hexagonal CoPd$_{2}$InSb (P$\bar{6}$m2) | DFT-PBEsol (remark: doubtful) | maximum local spin moment: 0.202 Bohr magnetons
tetragonal Eu$_{2}$Li$_{2}$Te$_{2}$HF (P$\bar{4}$m2), superlattice, 1/1 stacking | PBEsol0 | maximum local spin moment: 6.838 Bohr magnetons
hexagonal LaCmCl$_{6}$ (P$\bar{6}$) | DFT-HSE06 | maximum local spin moment: 6.779 Bohr magnetons
tetragonal Zr$_{2}$Ti$_{2}$Mn$_{3}$Rh (P4/mmm), superlattice, 4/4 stacking | WC (remark: doubtful: the result may owe much to the strain of another method's geometry) | maximum local spin moment: 2.833 Bohr magnetons
monoclinic SrCaVO$_{3}$ (P2/m), superlattice, 1/1 stacking | DFT-HSE06 (remark: not the ground state) | maximum local spin moment: 2.477 Bohr magnetons
W2MnMgO8 (P2), 1/1 superlattice | PBEsol+U (remark: not the ground state) | maximum local spin moment: 4.629 Bohr magnetons
Mo2Ni3Pt3 (R-3m), 1 + 1 superlattice | PBEsol+SOC (remark: doubtful) | maximum local spin moment: 0.664 Bohr magnetons
tetragonal Mn$_{2}$FeIr$_{2}$CoAlGa (P$\bar{4}$m2), superlattice, 2/2 stacking | r2SCAN+rVV10 | maximum local spin moment: 3.507 Bohr magnetons
chromium sulfide chloride, two-dimensional crystal, bilayer, 0° twist, Cl atop Cl | DFT (LDA) | maximum local spin moment: 2.751 Bohr magnetons
orthorhombic CeAuSbBi (Pmm2) | PBEsol+D3(BJ) | maximum local spin moment: 0.505 Bohr magnetons
zircon-type dysprosium vanadate | DFT-r2SCAN | maximum local spin moment: 4.919 Bohr magnetons; vs experiment: ordered moment = 9 μB (for Dy, 1.85 K)
Li2MnBr4 (Cmmm) | HISS | maximum local spin moment: 4.667 Bohr magnetons
monoclinic VWO$_{4}$ (P2$_{1}$/m), superlattice, 4/4 stacking | HISS | maximum local spin moment: 1.361 Bohr magnetons
neptunyl fluoride, two-dimensional crystal | BEEF-vdW | maximum local spin moment: 1.108 Bohr magnetons
rhombohedral KGdS$_{2}$ (R$\bar{3}$m) | TPSSh | maximum local spin moment: 6.749 Bohr magnetons
monoclinic MgMnMo$_{2}$O$_{8}$ (P2), superlattice, 1/1 stacking | r2SCAN0 | maximum local spin moment: 4.530 Bohr magnetons
monoclinic CuAgAlFeS$_{4}$ (P2), superlattice, 2/2 stacking | DFT-HSE06 (remark: not the ground state) | maximum local spin moment: 3.827 Bohr magnetons
orthorhombic HfTiI$_{5}$Br (Amm2), superlattice, 2/2 stacking | HSE06+D3(BJ) (remark: doubtful) | maximum local spin moment: 1.082 Bohr magnetons
monoclinic TiWCoCu (Pm) | DFT-PBEsol (remark: doubtful) | maximum local spin moment: 0.132 Bohr magnetons
orthorhombic VSnO$_{4}$ (Cmmm), superlattice, 1/1 stacking | DFT-PBEsol | maximum local spin moment: 0.853 Bohr magnetons
tetragonal Y$_{2}$FeAu (P4/mmm) | r2SCAN+SOC (remark: doubtful) | maximum local spin moment: 2.214 Bohr magnetons
trigonal Cs$_{2}$MnCdBr$_{6}$ (P$\bar{3}$m1), superlattice, 1/1 stacking | LDA+SOC | maximum local spin moment: 4.338 Bohr magnetons | maximum on-site orbital magnetic moment (absolute value): 0.015 Bohr magnetons
HoCsS2 (R-3m) | MVS (remark: not the ground state) | maximum local spin moment: 3.923 Bohr magnetons
tetragonal MgMnSe$_{2}$ (P4/nmm), superlattice, 4/4 stacking | HISS (remark: not the ground state) | maximum local spin moment: 4.720 Bohr magnetons
hexagonal MnCdSe$_{2}$ (P$\bar{6}$m2), superlattice, 4/4 stacking | TASK (remark: not the ground state) | maximum local spin moment: 4.503 Bohr magnetons
trigonal Cs$_{2}$MoI$_{6}$ (P$\bar{3}$m1) | DFT-HSE06 | maximum local spin moment: 1.826 Bohr magnetons
CsGdS2 (R-3m) | HSE12s | maximum local spin moment: 7.034 Bohr magnetons